DFT results

crystal & system & theory & root-mean-square displacement of Sn along one axis at 298 K by PBEsol [Å] \\
\hline
211 MAX phase Lu$_{2}$SnC & element: Sn & PBEsol, harmonic & 0.144 \\